According to r2SCAN, CaLa8Ir4 (space group C2/m) has a states at Fermi level with spin-orbit coupling of 0.80 per eV per atom and a cohesive energy with spin-orbit coupling of 5.10 eV/atom. At the r2SCAN level, Ti2PtSi2 (space group Immm) shows a states at Fermi level with spin-orbit coupling of 0.65 per eV per atom and a cohesive energy with spin-orbit coupling of 5.62 eV/atom. At the r2SCAN level, TaPd2Au2 (space group C2/m) shows a states at Fermi level with spin-orbit coupling of 0.31 per eV per atom. According to r2SCAN, SrLa8Ir4 (space group C2/m) has a states at Fermi level with spin-orbit coupling of 0.84 per eV per atom.